r2SCAN+SOC gives holes in CdGa4Sb4Se in R3m (remark: The undoped crystal's own electrons and holes change the coefficient by 10 μV/K or more up to 10¹⁸ per cm³ at 600 K and up to 10¹⁹ at 900 K, and the second set's often at heavier doping and lower temperature too. Those values, of which some even have their sign reversed, hang on the gap, and on giving electrons and holes the same relaxation time. r2SCAN usually makes a gap too narrow. HSE06 gives these bands a gap of 0.60 eV) a highest power factor over relaxation time (with a coefficient of at least 100 microvolt per K, 300 K) of 2.1 ×10¹⁰ W/(m K² s), a highest power factor over relaxation time (with a coefficient of at least 100 microvolt per K, 600 K) of 4.7 ×10¹⁰ W/(m K² s) and a highest power factor over relaxation time (with a coefficient of at least 100 microvolt per K, 900 K) of 16 ×10¹⁰ W/(m K² s).
r2SCAN+SOC gives electrons in SrAg2GeSe2S2 in C2 (remark: The undoped crystal's own electrons and holes change the coefficient by 10 μV/K or more up to 10¹⁸ per cm³ at 900 K, and the second set's often at heavier doping and lower temperature too. Those values hang on the gap, and on giving electrons and holes the same relaxation time. r2SCAN usually makes a gap too narrow. HSE06 gives these bands a gap of 1.09 eV) a highest power factor over relaxation time (with a coefficient of at least 100 microvolt per K, 300 K) of 4.4 ×10¹⁰ W/(m K² s), a highest power factor over relaxation time (with a coefficient of at least 100 microvolt per K, 600 K) of 14 ×10¹⁰ W/(m K² s) and a highest power factor over relaxation time (with a coefficient of at least 100 microvolt per K, 900 K) of 30 ×10¹⁰ W/(m K² s).
HSE06+SOC gives p-type conduction in NbSiAs in P4/nmm, #129 a highest power factor over relaxation time (300 K) of 2.2 ×10¹⁰ W/(m K² s), a highest power factor over relaxation time (600 K) of 2.2 ×10¹⁰ W/(m K² s) and a highest power factor over relaxation time (900 K) of 1.2 ×10¹⁰ W/(m K² s).
r2SCAN+SOC predicts that p-type conduction in BaLaCuSe2S in Cmcm, #63 has a highest power factor over relaxation time (with a coefficient of at least 100 microvolt per K, 300 K) of 7.4 ×10¹⁰ W/(m K² s).
r2SCAN+SOC predicts that p-type conduction in ZnGaPS in R3m, #160 has a highest power factor over relaxation time (with a coefficient of at least 100 microvolt per K, 600 K) of 31 ×10¹⁰ W/(m K² s).
HSE06+SOC predicts that electrons as charge carriers in magnesium ditantalate (MgTa2O6) in P4_2/mnm, #136 has a highest power factor over relaxation time (300 K) of 16 ×10¹⁰ W/(m K² s), a highest power factor over relaxation time (600 K) of 30 ×10¹⁰ W/(m K² s) and a highest power factor over relaxation time (900 K) of 39 ×10¹⁰ W/(m K² s).
HSE06+SOC gives p-type conduction in BaCuP in P6_3/mmc, #194 a highest power factor over relaxation time (300 K) of 5.2 ×10¹⁰ W/(m K² s), a highest power factor over relaxation time (600 K) of 13 ×10¹⁰ W/(m K² s) and a highest power factor over relaxation time (900 K) of 24 ×10¹⁰ W/(m K² s).
HSE06+SOC predicts that electrons as charge carriers in CuAlGeTe4 in I-4, #82 has a highest power factor over relaxation time (with a coefficient of at least 100 microvolt per K, 300 K) of 2.5 ×10¹⁰ W/(m K² s), a highest power factor over relaxation time (with a coefficient of at least 100 microvolt per K, 600 K) of 7.3 ×10¹⁰ W/(m K² s) and a highest power factor over relaxation time (with a coefficient of at least 100 microvolt per K, 900 K) of 24 ×10¹⁰ W/(m K² s).